According to DFT (PBEsol), trigonal indium gallium aluminum oxide (In₂GaAlO₄) in P3̄m1, #164 (remark: doubtful: the k-mesh, or the interpolation on it, may be too coarse) has an isotropic shear modulus μ (Hill approximation) of 85.42 GPa, a Young's modulus (Voigt–Reuss–Hill average) of 216.1 GPa, an elastic stiffness coefficient c$_{11}$ of 289.0 GPa, an elastic stiffness coefficient c$_{12}$ of 88.26 GPa, an elastic stiffness coefficient c$_{13}$ of 53.77 GPa and an elastic stiffness coefficient c$_{33}$ of 416.8 GPa.

At the PET-OMat-S (machine-learned potential) level, HgPb$_4$Se$_5$ in I4/mmm, tetragonal shows an isotropic shear modulus μ (Hill approximation) of 20.50 GPa, a Young's modulus (Voigt–Reuss–Hill average) of 53.44 GPa, an elastic stiffness coefficient c$_{11}$ of 68.89 GPa, an elastic stiffness coefficient c$_{12}$ of 39.75 GPa, an elastic stiffness coefficient c$_{13}$ of 25.09 GPa and an elastic stiffness coefficient c$_{33}$ of 90.00 GPa.

According to GFN1-xTB (tight binding), SnCSi$_{14}$ in P-42m, tetragonal has an isotropic shear modulus μ (Hill approximation) of 46.99 GPa, a Young's modulus (Voigt–Reuss–Hill average) of 120.9 GPa, an elastic stiffness coefficient c$_{11}$ of 140.3 GPa, an elastic stiffness coefficient c$_{12}$ of 71.01 GPa, an elastic stiffness coefficient c$_{13}$ of 72.15 GPa and an elastic stiffness coefficient c$_{33}$ of 137.1 GPa.

According to SevenNet-l3i5 (machine-learned potential), Hf$_2$N$_2$S in P6$_3$/mmc, hexagonal has an isotropic shear modulus μ (Hill approximation) of 62.54 GPa, a Young's modulus (Voigt–Reuss–Hill average) of 166.7 GPa, an elastic stiffness coefficient c$_{11}$ of 266.9 GPa, an elastic stiffness coefficient c$_{12}$ of 158.7 GPa, an elastic stiffness coefficient c$_{13}$ of 101.8 GPa and an elastic stiffness coefficient c$_{33}$ of 245.5 GPa.

According to PET-OMat-S (machine-learned potential), NiCoB$_2$ in P4/mmm, tetragonal has an isotropic shear modulus μ (Hill approximation) of 52.16 GPa, a Young's modulus (Voigt–Reuss–Hill average) of 147.6 GPa, an elastic stiffness coefficient c$_{11}$ of 336.2 GPa, an elastic stiffness coefficient c$_{12}$ of 260.9 GPa, an elastic stiffness coefficient c$_{13}$ of 263.8 GPa and an elastic stiffness coefficient c$_{33}$ of 345.2 GPa.

According to MACE-MPA-0 (machine-learned potential), Fe3PtNi8 in Pmmm has an isotropic shear modulus μ (Hill approximation) of 102.4 GPa, a Young's modulus (Voigt–Reuss–Hill average) of 265.0 GPa, a ν$_H$ of 0.294, a longitudinal wave speed c$_L$ in a polycrystal of 5.959 km/s, a transverse acoustic velocity v$_T$ in polycrystalline form of 3.217 km/s and a Θ$_D$ (elastic) of 471.7 K.

At the SevenNet-l3i5 (machine-learned potential) level, MgInAlO4 in R3m shows an isotropic shear modulus μ (Hill approximation) of 61.44 GPa, a Young's modulus (Voigt–Reuss–Hill average) of 162.3 GPa, an elastic stiffness coefficient c$_{11}$ of 228.9 GPa, an elastic stiffness coefficient c$_{12}$ of 116.3 GPa, an elastic stiffness coefficient c$_{13}$ of 105.0 GPa and an elastic stiffness coefficient c$_{33}$ of 248.2 GPa.

At the PET-OMat-S (machine-learned potential) level, NiPtGeSi in P2$_1$/m, monoclinic shows an isotropic shear modulus μ (Hill approximation) of 57.01 GPa and a Young's modulus (Voigt–Reuss–Hill average) of 150.8 GPa.

At the MACE-MPA-0 (machine-learned potential) level, HfWCAl in R3m, rhombohedral shows an isotropic shear modulus μ (Hill approximation) of 76.27 GPa, a Young's modulus (Voigt–Reuss–Hill average) of 201.1 GPa, an elastic stiffness coefficient c$_{11}$ of 298.9 GPa, an elastic stiffness coefficient c$_{12}$ of 114.2 GPa, an elastic stiffness coefficient c$_{13}$ of 126.3 GPa and an elastic stiffness coefficient c$_{33}$ of 329.8 GPa.

At the DFT (PBE) level, Zn$_2$SeTe in Pmmm, orthorhombic shows an isotropic shear modulus μ (Hill approximation) of 33.57 GPa, a Young's modulus (Voigt–Reuss–Hill average) of 86.89 GPa, a max. Γ phonon freq. (computed cell) of 169.5 cm-1, a ν$_H$ of 0.294, a longitudinal wave speed c$_L$ in a polycrystal of 4.203 km/s and a transverse acoustic velocity v$_T$ in polycrystalline form of 2.270 km/s.

At the MACE-MPA-0 (machine-learned potential) level, WZrSi$_4$ in P2, monoclinic shows an isotropic shear modulus μ (Hill approximation) of 117.1 GPa, a Young's modulus (Voigt–Reuss–Hill average) of 293.2 GPa, a ν$_H$ of 0.252, a longitudinal wave speed c$_L$ in a polycrystal of 6.992 km/s, a transverse acoustic velocity v$_T$ in polycrystalline form of 4.027 km/s and a Θ$_D$ (elastic) of 541.7 K.

According to DFT (PBEsol), CdZnS2 in R3m has an isotropic shear modulus μ (Hill approximation) of 23.98 GPa, a Young's modulus (Voigt–Reuss–Hill average) of 64.34 GPa, an elastic stiffness coefficient c$_{11}$ of 102.2 GPa, an elastic stiffness coefficient c$_{12}$ of 48.38 GPa and an elastic stiffness coefficient c$_{13}$ of 46.84 GPa.